Relaxed structures from a DFT study of an ordered monolayer of the aminosilane C12H29NSi (O-H* + R-SiMe2(NMe2) → O-SiMe2R* + HNMe2, R = octyl) on α-quartz SiO2(10-10) with 7.6 vicinal silanols per nm²; 2.55 molecules per nm², 2 per cell

They can include metastable forms, forms that only their symmetry keeps from distorting, and reference structures, such as a clean host or a free molecule. Many lattices were held, and may come from another functional. Learned potentials proposed many of the starting structures, and made any amorphous part.

A slab (20 C, 56 H, 42 O and 20 Si atoms), relaxed in rev-vdW-DF2 with the first 30 atoms held:
138
Lattice="-5.9227 9.4128 0 -6.8601 -2.3532 0 0 0 42" pbc="T T F"
O -4.59 -0.913 1
O -8.851 1.44 1
O -6.252 6.147 1
H -5.534 -0.726 1.058
H -1.615 0.821 1.15
H -5.876 3.174 1.15
H -2.935 3.98 1.058
H -10.137 5.527 1.15
H -7.196 6.333 1.058
O -0.967 1.363 1.607
O -5.228 3.716 1.607
O -9.489 6.069 1.607
Si -8.277 0.477 2.166
Si -5.678 5.183 2.166
Si -9.939 7.536 2.166
O -6.882 1.069 2.729
O -4.283 5.776 2.729
O -8.544 8.129 2.729
O -2.525 2.757 3.335
O -6.786 5.111 3.335
O -11.047 7.464 3.335
O -4.532 1.14 3.897
O -8.793 3.493 3.897
O -6.193 8.199 3.897
Si -6.116 1.331 4.123
Si -10.377 3.684 4.123
Si -7.778 8.39 4.123
Si -3.119 1.723 4.425
Si -7.38 4.076 4.425
Si -11.641 6.429 4.425
O -2.096 0.491 4.667
O -6.357 2.843 4.659
O -10.62 5.197 4.662
O -6.668 0.29 5.25
O -4.078 4.985 5.234
O -8.348 7.34 5.228
O -3.345 2.491 5.841
O -7.586 4.847 5.837
O -11.834 7.22 5.837
Si -6.157 -0.698 6.431
Si -3.589 3.995 6.425
Si -7.813 6.355 6.409
O -6.383 6.924 6.946
O -9.041 2.169 7.041
O -4.754 -0.135 7.06
O -7.313 -0.761 7.587
O -4.753 3.941 7.567
O -8.932 6.305 7.582
O -10.873 4.568 8.118
O -6.671 2.183 8.192
O -2.403 -0.084 8.363
Si -8.266 2.448 8.446
Si -5.602 7.17 8.358
Si -4.001 0.174 8.468
Si -0.933 0.521 8.718
Si -5.297 2.904 8.695
Si -9.485 5.233 8.688
O -5.785 8.731 8.812
O -4.204 1.719 8.942
O -8.435 4.007 8.881
O -6.248 6.311 9.574
O -4.567 -0.823 9.658
O -8.842 1.541 9.675
H -6.026 5.352 9.667
H -8.487 0.637 9.837
H -5.509 -0.738 9.913
O -5.55 3.742 10.064
O -9.678 5.977 10.12
H -9.906 6.937 10.057
O -0.888 1.317 10.164
H -7.548 7.841 11.144
H -8.188 3.014 11.51
H -11.55 6.592 11.465
H -3.043 -0.582 11.588
Si -5.805 3.657 11.735
Si -0.896 0.713 11.777
H -8.046 4.767 11.777
C -7.916 8.618 11.838
H -4.183 1.797 11.877
H -5.826 1.194 12.035
H -5.141 6.029 11.956
C -7.635 3.787 12.068
H -5.352 -1.238 12.208
C -11.931 7.283 12.237
H -3.757 4.967 12.312
C -5.153 2.009 12.361
C -4.844 5.092 12.455
H -2.441 2.547 12.554
H -7.598 0.625 12.786
C -1.458 2.147 12.841
H -7.892 8.181 12.851
H -9.855 5.805 13.027
H -7.831 3.631 13.143
H -5.042 5.205 13.535
C -11.771 6.598 13.608
H -5.48 8.001 13.621
H -3.61 0.371 13.725
H -1.513 1.829 13.896
C -4.99 2.015 13.892
C -10.295 6.314 13.904
H -9.765 7.28 13.989
H -4.358 2.879 14.172
H -5.967 2.192 14.381
H -12.198 7.223 14.419
C -4.337 0.75 14.464
H -7.97 5.193 14.539
H -5.091 -0.051 14.584
H -10.426 4.46 15.012
C -10.022 5.481 15.156
H -2.154 -0.535 15.279
C -8.525 5.404 15.472
H -2.976 1.904 15.664
C -3.595 0.992 15.781
H -8.173 6.396 15.808
H -6.101 4.15 15.881
H -10.561 5.906 16.025
C -2.68 -0.168 16.183
H -8.482 3.356 16.167
H -3.286 -1.019 16.547
C -8.155 4.355 16.519
H -4.308 1.217 16.595
H -6.165 8.09 16.609
H -1.05 1.078 16.847
C -6.656 4.316 16.823
C -1.629 0.211 17.226
H -6.334 5.306 17.195
H -6.572 2.236 17.473
H -8.716 4.547 17.454
C -6.581 8.488 17.553
C -6.282 3.236 17.837
H -5.2 3.22 18.036
H -11.717 7.386 18.013
H -7.138 7.652 18.016
H -2.123 0.558 18.153
C -12.299 6.568 18.471
H -11.604 5.739 18.676
H -6.798 3.4 18.797
H -12.681 6.934 19.437

A slab (20 C, 56 H, 42 O and 20 Si atoms), relaxed in rev-vdW-DF2 with the first 30 atoms held:
138
Lattice="12.7828 -7.0596 0 2.5992 4.7064 0 0 0 42" pbc="T T F"
O 10.792 -3.266 1
O 6.531 -0.913 1
O 2.27 1.44 1
H 9.848 -3.079 1.058
H 13.767 -1.532 1.15
H 5.587 -0.726 1.058
H 9.506 0.821 1.15
H 1.326 1.627 1.058
H 5.245 3.174 1.15
O 11.816 -5.697 1.607
O 7.555 -3.343 1.607
O 3.294 -0.99 1.607
Si 11.366 -4.23 2.166
Si 7.105 -1.877 2.166
Si 2.844 0.477 2.166
O 12.761 -3.637 2.729
O 8.5 -1.284 2.729
O 4.239 1.069 2.729
O 10.258 -4.302 3.335
O 5.997 -1.949 3.335
O 1.736 0.404 3.335
O 10.85 -1.213 3.897
O 6.589 1.14 3.897
O 2.328 3.493 3.897
Si 13.527 -3.376 4.123
Si 9.266 -1.023 4.123
Si 5.005 1.331 4.123
Si 9.664 -5.337 4.425
Si 5.403 -2.984 4.425
Si 1.142 -0.631 4.425
O 13.286 -1.864 4.667
O 9.021 0.489 4.664
O 4.764 2.846 4.661
O 12.92 -4.422 5.217
O 8.73 -2.07 5.237
O 4.476 0.297 5.267
O 9.475 -4.56 5.838
O 5.195 -2.203 5.837
O 0.888 0.141 5.832
Si 13.361 -5.43 6.41
Si 9.174 -3.075 6.431
Si 4.874 -0.732 6.464
O 1.963 2.197 7.051
O 10.526 -2.532 7.172
O 6.208 -0.22 7.256
O 7.89 -3.149 7.428
O 12.163 -5.496 7.517
O 3.602 -0.842 7.472
O 4.32 2.14 8.297
O 8.587 -0.067 8.417
Si 2.745 2.497 8.438
O 12.865 -2.436 8.539
Si 11.253 -2.165 8.59
Si 6.987 0.179 8.623
Si 7.447 -4.092 8.68
Si 5.707 2.923 8.713
Si 11.738 -6.47 8.759
O 2.631 4.071 8.813
O 11.136 -0.564 8.87
O 6.813 1.757 8.985
O 2.116 1.588 9.667
O 10.614 -3.004 9.832
O 6.438 -0.718 9.88
H 1.152 1.671 9.865
O 7.567 -3.192 10.043
H 9.642 -3.018 9.978
H 7.153 -2.291 9.96
H 2.626 0.01 9.978
O 11.965 -5.636 10.145
O 2.951 -0.925 10.079
H 14.084 -3.735 11.299
H 12.507 -2.895 11.282
H 5.132 -2.728 11.346
H 4.21 0.72 11.496
Si 6.258 -0.552 11.576
H 5.532 1.876 11.657
Si 11.817 -6.074 11.784
C 13.476 -2.965 11.796
H 8.733 0.016 11.764
H 1.219 -0.212 11.935
C 5.167 0.906 12.018
H 8.35 -1.691 12.124
H 10.915 -3.81 12.228
C 5.373 -2.071 12.189
C 8.005 -0.649 12.249
H 1.436 1.499 12.385
C 0.752 0.643 12.45
H 11.419 -0.35 12.58
H 4.43 -1.805 12.687
C 10.963 -4.743 12.812
H 13.293 -3.293 12.829
H 5.996 -2.632 12.899
H 3.285 2.326 13.087
H 8.008 -0.435 13.331
C 9.57 -5.025 13.394
H 0.658 0.377 13.517
C 4.887 0.96 13.535
H 11.652 -4.533 13.655
H 4.387 0.024 13.849
H 9.342 -2.947 13.927
H 12.13 -1.309 13.887
C 3.991 2.144 13.918
H 9.682 0.624 14.042
H 4.602 3.065 13.991
H 5.831 1.005 14.112
C 9.19 -3.935 14.404
H 14.486 -3.71 14.521
C 7.754 -4.018 14.915
H 5.269 -2.87 15.144
H 2.593 1.006 15.093
H 7.592 -1.887 15.221
C 3.18 1.94 15.198
H 9.898 -3.97 15.255
H 10.202 -0.251 15.483
C 2.22 3.101 15.467
H 12.442 -2.961 15.646
H 2.796 4.006 15.743
C 7.335 -2.817 15.766
C 5.84 -2.799 16.09
H 3.346 -1.495 16.081
H 3.85 1.785 16.065
H 13.419 -5.178 16.286
H 5.71 -0.651 16.274
C 13.942 -4.233 16.533
C 12.911 -3.107 16.638
H 7.924 -2.792 16.703
H 8.171 1.007 16.676
C 5.388 -1.545 16.84
H 13.429 -2.157 16.871
C 3.874 -1.497 17.049
H 11.292 -4.313 17.463
H 1.639 2.664 17.517
H 3.564 -0.595 17.599
H 6.124 2.33 17.617
C 11.824 -3.371 17.679
H 11.076 -2.563 17.699
H 5.905 -1.493 17.816
H 12.254 -3.458 18.69

A slab (20 C, 56 H, 42 O and 20 Si atoms), relaxed in rev-vdW-DF2 with the first 30 atoms held:
138
Lattice="-5.9227 9.4128 0 -6.8601 -2.3532 0 0 0 42" pbc="T T F"
O -4.59 -0.913 1
O -8.851 1.44 1
O -6.252 6.147 1
H -5.534 -0.726 1.058
H -1.615 0.821 1.15
H -5.876 3.174 1.15
H -2.935 3.98 1.058
H -10.137 5.527 1.15
H -7.196 6.333 1.058
O -0.967 1.363 1.607
O -5.228 3.716 1.607
O -9.489 6.069 1.607
Si -8.277 0.477 2.166
Si -5.678 5.183 2.166
Si -9.939 7.536 2.166
O -6.882 1.069 2.729
O -4.283 5.776 2.729
O -8.544 8.129 2.729
O -2.525 2.757 3.335
O -6.786 5.111 3.335
O -11.047 7.464 3.335
O -4.532 1.14 3.897
O -8.793 3.493 3.897
O -6.193 8.199 3.897
Si -6.116 1.331 4.123
Si -10.377 3.684 4.123
Si -7.778 8.39 4.123
Si -3.119 1.723 4.425
Si -7.38 4.076 4.425
Si -11.641 6.429 4.425
O -2.095 0.491 4.658
O -6.36 2.843 4.661
O -10.618 5.197 4.667
O -6.661 0.278 5.239
O -4.091 4.986 5.225
O -8.339 7.351 5.247
O -3.335 2.491 5.837
O -7.574 4.869 5.836
O -11.858 7.199 5.841
Si -6.175 -0.712 6.431
Si -3.551 4.002 6.405
Si -7.823 6.364 6.428
O -8.977 2.215 6.923
O -6.414 6.939 7.035
O -4.77 -0.205 7.071
O -7.351 -0.762 7.558
O -4.653 3.962 7.594
O -8.969 6.298 7.596
O -6.597 2.213 8.053
O -2.4 -0.161 8.216
Si -8.182 2.455 8.328
O -10.925 4.612 8.352
Si -5.662 7.236 8.446
Si -3.995 0.097 8.473
Si -1.017 0.558 8.697
Si -5.234 2.878 8.675
Si -9.452 5.211 8.714
O -8.377 4.012 8.786
O -4.181 1.657 8.893
O -5.844 8.784 8.924
O -8.793 1.588 9.553
O -6.267 6.243 9.622
O -4.546 -0.8 9.723
H -8.54 0.637 9.661
H -7.21 6.351 9.864
H -10.136 7.696 9.856
H -5.746 4.56 10.039
O -1.237 1.406 10.064
O -5.489 3.609 10.104
O -9.405 5.98 10.174
H -10.096 3.007 11.06
H -4.686 6.368 11.319
H -3.362 2.792 11.363
H -3.918 1.144 11.578
Si -1.485 1.298 11.741
C -10.539 3.788 11.701
H -7.982 8.316 11.685
H -7.325 4.107 11.83
Si -9.484 5.324 11.772
H -6.214 8.511 11.772
C -3.239 1.905 12.009
H -7.096 5.847 12.016
H -6.055 -0.165 12.128
H -7.28 1.121 12.223
C -7.171 8.895 12.158
H -11.147 7.1 12.307
C -7.721 4.999 12.351
C -7.063 0.075 12.503
H -3.8 5.71 12.709
C -10.279 6.658 12.817
H -9.576 7.471 13.051
H -7.208 8.704 13.243
C -3.708 2.25 13.43
H -4.752 2.615 13.37
H -7.053 0.008 13.604
H -3.116 3.091 13.839
H -10.632 6.235 13.774
H -3.998 0.156 13.88
H -7.876 2.71 13.943
C -7.53 4.843 13.875
H -6.446 4.777 14.092
H -9.311 3.678 14.287
C -3.652 1.069 14.401
H -7.887 5.753 14.395
C -8.223 3.618 14.473
H -2.601 0.874 14.696
H -5.565 1.33 15.36
C -4.499 1.263 15.656
C -8.013 3.448 15.977
H -8.301 1.304 16.101
H -4.251 2.233 16.127
H -4.48 -0.836 16.177
H -6.932 3.375 16.203
H -2.934 4.598 16.18
C -8.744 2.224 16.532
H -8.377 4.356 16.498
C -4.319 0.14 16.677
H -3.268 0.134 17.025
H -6.301 0.178 17.538
C -5.251 0.245 17.883
C -8.743 2.127 18.058
H -3.661 3.264 18.14
H -2.158 2.34 18.21
H -5.145 1.245 18.346
H -7.703 2.1 18.433
H -9.196 3.046 18.477
H -10.984 7.587 18.465
C -2.646 3.263 18.58
C -4.994 -0.829 18.939
H -3.955 -0.734 19.304
H -7.004 -0.9 19.781
C -5.964 -0.755 20.117
C -2.756 3.218 20.103
H -3.288 2.316 20.444
H -3.305 4.095 20.483
H -5.909 0.227 20.614
H -8.621 0.867 20.576
H -5.747 -1.525 20.873

A slab (12 H, 42 O and 18 Si atoms), relaxed in rev-vdW-DF2 with the first 30 atoms held:
72
Lattice="-5.9227 9.4128 0 -6.8601 -2.3532 0 0 0 42" pbc="T T F"
O -4.59 -0.913 1
O -8.851 1.44 1
O -6.252 6.147 1
H -5.534 -0.726 1.058
H -1.615 0.821 1.15
H -5.876 3.174 1.15
H -2.935 3.98 1.058
H -10.137 5.527 1.15
H -7.196 6.333 1.058
O -0.967 1.363 1.607
O -5.228 3.716 1.607
O -9.489 6.069 1.607
Si -8.277 0.477 2.166
Si -5.678 5.183 2.166
Si -9.939 7.536 2.166
O -6.882 1.069 2.729
O -4.283 5.776 2.729
O -8.544 8.129 2.729
O -2.525 2.757 3.335
O -6.786 5.111 3.335
O -11.047 7.464 3.335
O -4.532 1.14 3.897
O -8.793 3.493 3.897
O -6.193 8.199 3.897
Si -6.116 1.331 4.123
Si -10.377 3.684 4.123
Si -7.778 8.39 4.123
Si -3.119 1.723 4.425
Si -7.38 4.076 4.425
Si -11.641 6.429 4.425
O -2.096 0.491 4.667
O -6.358 2.842 4.661
O -10.619 5.197 4.661
O -6.667 0.29 5.247
O -4.086 4.984 5.23
O -8.334 7.345 5.239
O -3.346 2.495 5.84
O -7.587 4.849 5.836
O -11.843 7.214 5.835
Si -6.203 -0.715 6.43
Si -3.586 4.001 6.422
Si -7.811 6.354 6.424
O -9.041 2.195 7.025
O -6.386 6.907 6.984
O -4.836 -0.176 7.14
O -7.424 -0.792 7.517
O -4.736 3.943 7.58
O -8.941 6.314 7.586
O -10.872 4.591 8.135
O -6.688 2.188 8.199
O -2.468 -0.151 8.39
Si -8.286 2.477 8.441
Si -5.601 7.17 8.396
Si -4.06 0.142 8.53
Si -1.001 0.491 8.658
Si -5.305 2.897 8.682
Si -9.487 5.258 8.712
O -5.815 8.749 8.797
O -4.218 1.712 8.935
O -8.424 4.035 8.884
O -6.215 6.334 9.633
O -8.873 1.594 9.671
O -4.603 -0.801 9.771
H -8.568 0.669 9.814
H -5.912 5.412 9.819
H -5.549 -0.745 10.017
O -0.957 1.404 10.056
O -5.533 3.747 10.079
O -9.681 5.984 10.146
H -9.948 6.932 10.124
H -6.269 3.473 10.655
H -1.241 0.964 10.877
